First-principles data

At the r²SCAN level, polar orthorhombic (Pca21) ZrO2 with La on 12.5% of the cation sites and compensating vacancies on 3.12% of the O sites, with the dopants filling adjacent cation planes in turn, normal to the polar phase's a axis (stress-free, Zr28La4O62 cell, uniform polarization reversal with oxygen crossing the cation planes, through Pbcm) (remark: the same calculation in r2SCAN+rVV10 missed its lab check; a more distorted form of the stress-free polar phase is lower; includes an atom's hop to another site; real films switch at far lower fields) shows an intrinsic coercive field from the maximum slope of the switching path, forward of 18.0 MV/cm and a theoretical intrinsic coercivity from the steepest slope of the polarization-reversal path, backward of 13.8 MV/cm. According to r²SCAN, the hydrogen interstitial (Hᵢ) in cubic yttria (charge state +1) has a Bader charge on a single O atom at 3.9 Å from the defect centre of -1.47 e and a Bader charge on a single O atom at 4.1 Å from the defect centre of -1.46 e. At the HSE06 ΔSCF on r²SCAN geometries level, a vacant oxygen site (Va(O)) in hexagonal lanthana (space group P3̄m1) (charge 0, on the O site with 6 La at 2.73 Å, atom: O with 4 La at 2.34 to 2.44 Å, 5.1 Å from the defect) (remark: such values missed their lab check) shows an O 1s binding energy shift with respect to the corresponding site in the pristine bulk of 0.04 eV and an O 1s XPS chemical shift vs. the mean of all oxygen sites in the defect-free crystal of 0.17 eV. At the LAK + Landauer transport level, C at the (101̄1)[12̄10] symmetric tilt grain boundary in hcp Ru (interstitial solute, areal density 1.52 nm⁻²) (remark: the same calculation in r2SCAN missed its lab check on pure metals' clean boundaries; may not be converged) shows a ΔRA relative to the clean boundary of 0.123 fΩ m², an AR of 0.411 fΩ m², an average probability of electron reflection of 40.1 % and a Landauer conductance per unit cross-sectional area of 0.9754 ×10¹⁵ S/m². According to HSE06 on r²SCAN+rVV10 geometries, polar orthorhombic (Pca21) ZrO₂ with Fe on 12.5% of the cation sites and compensating vacancies on 3.12% of the O sites (stress-free cell, one SQS of composition Zr₂₈Fe₄O₆₂, uniform +P to -P reversal, polar ↔ spacer layers) has a computed energy band gap (at the transition state) of 3.78 eV. At the r²SCAN+rVV10//rev-vdW-DF2 level, the reaction cyclo[CCHCHCHCHCH]* → cyclo[CCCHCHCHCH]* + H* on Mo(110) (remark: not checked against measurements) shows a ΔrE for separately adsorbed species of -0.38 eV. At the HSE06 on r²SCAN geometries level, an O atom (bonded to 2 In and 1 Ga; 3.22 Å from the defect) at interstitial H (charge -1; as a hydroxyl; nearest metals Ga at 2.4 Å, Zn at 2.6 Å, Zn at 2.8 Å, In at 2.9 Å and Ga at 3.0 Å) in amorphous InGaZnO_x (In/Ga/Zn molar ratio 4/2/3) (remark: such values missed their lab check; a learned potential made the glass; metals trap two of the electrons, and in HSE06 such forms are almost never as stable as charge +1) shows a C_Q (e²qQ/h) of ¹⁷O of 4.88 MHz. At the r²SCAN ΔSCF on r²SCAN+rVV10 geometries level, an O atom (in C3H6O; bonded to C, and to Si of the surface) of reacted acetone (turned into C4H9O (with CH3 from the slab, on Si)) on amorphous SiO₂ with 4.1 Si-CH₃ groups/nm² (adsorbed at a surface density of 0.69 × 10¹⁴ per cm²) (remark: not checked against measurements; one small patch, and a learned potential made the glass; other products may be lower) shows a core-level O 1s binding-energy shift (relative to O bonded to C in gaseous acetone) of -0.78 eV, an initial-state part of the O 1s shift (relative to O bonded to C in gaseous acetone) of 0.28 eV and a final-state (screening) part of the O 1s shift (relative to O bonded to C in gaseous acetone) of -1.06 eV.